Simulation summary

When a bilayer of WSSe (S-W-Se from the bottom) on MoSSe (Se-Mo-S from the bottom) midway between AbA BcB and AbA CaC stacking (sites labeled bottom to top, uppercase for anions and lowercase for cations, strained to the same lattice parameter) is calculated with rev-vdW-DF2 (remark: not checked against measurements), the electrostatic potential of the top vacuum region relative to the bottom one is 14.1 mV.
We ran HSE06-D3(BJ) on r2SCAN+rVV10 geometries on a bilayer of GaSe-type Ga2SSe (Se-Ga-Ga-S from the bottom) on H-MoTe2 in AbA AbbA stacking (sites lettered from the bottom, anions in capitals, strained to a common lattice) (remark: not checked against measurements) and found that its electrostatic potential of the top vacuum region relative to the bottom one is -200.1 mV.
We ran HSE06-D3(BJ) on r2SCAN+rVV10 geometries on a stack of α-In2Se3-type In2S3 (fourfold side up), α-In2Se3-type In2S3 (fourfold side down) and α-In2Se3-type In2S3 (fourfold side down) (bottom to top) in AcBbA BaAcB AbBcA stacking (site order: bottom to top, uppercase = anion) (remark: not checked against measurements; rough, as the gap is nearly or fully closed) and found that its electrostatic potential of the top vacuum region relative to the bottom one is -1762.9 mV and its vertical 2D polarization (up is positive) is -15.609 pC/m.
When an antiparallel bilayer of GaSe-type AlTe on InSe in AbbA CbbC stacking (sites lettered from the bottom, anions in capitals, strained to a common lattice) is calculated with rev-vdW-DF2 (remark: not checked against measurements), the electrostatic potential of the top vacuum region relative to the bottom one is 184.8 mV, the interlayer shear frequency ω_S in the rigid-layer model is 14.4 cm-1 and the layer-breathing mode (LBM) frequency for rigid layers is 23.1 cm-1.
When a vdW heterojunction of 1L HfS2 on 1L H-MoTe2 with antiparallel AbA-AcB stacking order (sites labeled bottom to top, uppercase for anions and lowercase for cations, strained to the same lattice parameter) is calculated with rev-vdW-DF2 (remark: not checked against measurements; rough, as the gap is nearly or fully closed), the electrostatic potential of the top vacuum region relative to the bottom one is -299.8 mV.
When a parallel bilayer of HfS2 on GaS in AbbA AbC stacking (sites labeled bottom to top, uppercase for anions and lowercase for cations, strained to the same lattice parameter) is calculated with rev-vdW-DF2 (remark: not checked against measurements), the electrostatic potential of the top vacuum region relative to the bottom one is -132.2 mV.
We ran HSE06-D3(BJ) on r2SCAN+rVV10 geometries on 2L α-In2Se3 (AbBcA/BaCcB, tetrahedral sides outward) (biaxial strain of -1%, stacking sequence read from the bottom up, capital letters denote anions) (remark: not checked against measurements; a layer's own planes slip at some shifts, so it may keep its form only by symmetry) and found that its electrostatic potential of the top vacuum region relative to the bottom one is 13.5 mV.
We ran rev-vdW-DF2 on an anti-aligned SnS2-on-GaSe bilayer in the AbbA AcB registry (sites labeled bottom to top, uppercase for anions and lowercase for cations, strained to the same lattice parameter) (remark: not checked against measurements) and found that its electrostatic potential of the top vacuum region relative to the bottom one is -42.5 mV.
We ran rev-vdW-DF2 in Quantum ESPRESSO on VASP's geometries on a rhombohedral-stacked WSe2 bilayer in the AbA BcB configuration (site order: bottom to top, uppercase = anion) (remark: not checked against measurements) and found that its electrostatic potential of the top vacuum region relative to the bottom one is -50.8 mV.
We ran optB86b-vdW on an antiparallel bilayer of ZrS2 on H-MoTe2 midway between AbA BaC and AbA CbA stacking (sites lettered from the bottom, anions in capitals, strained to a common lattice) (remark: not checked against measurements; rough, as the gap is nearly or fully closed) and found that its electrostatic potential of the top vacuum region relative to the bottom one is -465.6 mV.
We ran HSE06-D3(BJ) on r2SCAN+rVV10 geometries on a bilayer of H-WSTe (S-W-Te from the bottom) on MoSe2 in AbA AbA stacking (sites labeled bottom to top, uppercase for anions and lowercase for cations, strained to the same lattice parameter) (remark: not checked against measurements) and found that its electrostatic potential of the top vacuum region relative to the bottom one is 1492.3 mV.
When 2L InSe in the parallel AbbA BccB structure (site order: bottom to top, uppercase = anion) is calculated with rev-vdW-DF2 (remark: not checked against measurements), the electrostatic potential of the top vacuum region relative to the bottom one is -9.5 mV, the interlayer shear frequency ω_S in the rigid-layer model is 12.9 cm-1, the layer-breathing mode (LBM) frequency for rigid layers is 23.0 cm-1 and the average electrostatic potential at the top-layer atoms relative to the bottom-layer atoms is -9.8 mV.
We ran HSE06-D3(BJ) on r2SCAN+rVV10 geometries on a bilayer of MoSSe (Se-Mo-S from the bottom) on MoSe2 midway between AbA BaB and AbA CbC stacking (sites labeled bottom to top, uppercase for anions and lowercase for cations, strained to the same lattice parameter) (remark: not checked against measurements) and found that its electrostatic potential of the top vacuum region relative to the bottom one is -768.8 mV.
When a bilayer of WSSe (S-W-Se from the bottom) in AbA CaC stacking (sites lettered from the bottom, anions in capitals) is calculated with rev-vdW-DF2 (remark: not checked against measurements), the electrostatic potential of the top vacuum region relative to the bottom one is 1420.2 mV, the interlayer shear frequency ω_S in the rigid-layer model is 15.0 cm-1 and the layer-breathing mode (LBM) frequency for rigid layers is 27.4 cm-1.
We ran HSE06-D3(BJ) on r2SCAN+rVV10 geometries on a parallel bilayer of PtSe2 on GaSe midway between AbbA BcA and AbbA CaB stacking (sites lettered from the bottom, anions in capitals, strained to a common lattice) (remark: not checked against measurements) and found that its electrostatic potential of the top vacuum region relative to the bottom one is -111.2 mV.
When a bilayer of α-In2Se3-type Ga2Se3 (fourfold side down) in AbBcA CaAbC stacking (site order: bottom to top, uppercase = anion) is calculated with optB86b-vdW (remark: not checked against measurements; rough, as the gap is nearly or fully closed), the electrostatic potential of the top vacuum region relative to the bottom one is -2022.2 mV, the interlayer shear frequency ω_S in the rigid-layer model is 11.6 cm-1 and the layer-breathing mode (LBM) frequency for rigid layers is 23.1 cm-1.
We ran optB86b-vdW on a parallel bilayer of MoSi2N4 in AbBcBbA BcCaCcB stacking (sites lettered from the bottom, anions in capitals) (remark: not checked against measurements) and found that its electrostatic potential of the top vacuum region relative to the bottom one is 137.1 mV, its interlayer shear frequency ω_S in the rigid-layer model is 17.7 cm-1, its layer-breathing mode (LBM) frequency for rigid layers is 32.8 cm-1 and its average electrostatic potential at the top-layer atoms relative to the bottom-layer atoms is 134.0 mV.
We ran HSE06-D3(BJ) on r2SCAN+rVV10 geometries on an antiparallel bilayer of SnS2 on HfS2 midway between AbC AcB and AbC BaC stacking (sites labeled bottom to top, uppercase for anions and lowercase for cations, strained to the same lattice parameter) (remark: not checked against measurements) and found that its electrostatic potential of the top vacuum region relative to the bottom one is -2.1 mV.
When a bilayer of H-WSTe (S-W-Te from the bottom) on WSe2 in AbA AbA stacking (sites labeled bottom to top, uppercase for anions and lowercase for cations, strained to the same lattice parameter) is calculated with optB86b-vdW (remark: not checked against measurements), the electrostatic potential of the top vacuum region relative to the bottom one is 1358.5 mV.
When a parallel bilayer of MoSe2 on WSe2 midway between AbA BcB and AbA CaC stacking (sites lettered from the bottom, anions in capitals, strained to a common lattice) is calculated with rev-vdW-DF2 (remark: not checked against measurements), the electrostatic potential of the top vacuum region relative to the bottom one is -35.9 mV.
We ran HSE06-D3(BJ) on r2SCAN+rVV10 geometries on a bilayer of MoSSe (S-Mo-Se from the bottom) on WSe2 midway between AbA BaB and AbA CbC stacking (sites labeled bottom to top, uppercase for anions and lowercase for cations, strained to the same lattice parameter) (remark: not checked against measurements) and found that its electrostatic potential of the top vacuum region relative to the bottom one is 697.3 mV.
When a rhombohedral-stacked WS2 bilayer in the AbA BcB configuration (under a normal load of 0.5 GPa, stacking sequence read from the bottom, uppercase = anion) is calculated with rev-vdW-DF2 (remark: not checked against measurements), the electrostatic potential of the top vacuum region relative to the bottom one is -69.4 mV, the interlayer shear frequency ω_S in the rigid-layer model is 19.2 cm-1, the layer-breathing mode (LBM) frequency for rigid layers is 32.6 cm-1, the splitting between the two highest valence bands at K is 78 meV and the average electrostatic potential at the top-layer atoms relative to the bottom-layer atoms is -68.2 mV.
We ran HSE06-D3(BJ) on r2SCAN+rVV10 geometries on single-layer ZrSe2 stacked on single-layer GaSe in the parallel AbbA BcA arrangement (sites labeled bottom to top, uppercase for anions and lowercase for cations, strained to the same lattice parameter) (remark: not checked against measurements) and found that its electrostatic potential of the top vacuum region relative to the bottom one is -52.2 mV.
When the AbC/AcB structure of antiparallel (AP) bilayer HfS2 (biaxial strain of -2%, stacking sequence read from the bottom up, capital letters denote anions) is calculated with optB86b-vdW (remark: not checked against measurements), the electrostatic potential of the top vacuum region relative to the bottom one is 64.9 mV, the interlayer shear frequency ω_S in the rigid-layer model is 13.4 cm-1, the layer-breathing mode (LBM) frequency for rigid layers is 31.7 cm-1 and the average electrostatic potential at the top-layer atoms relative to the bottom-layer atoms is 54.6 mV.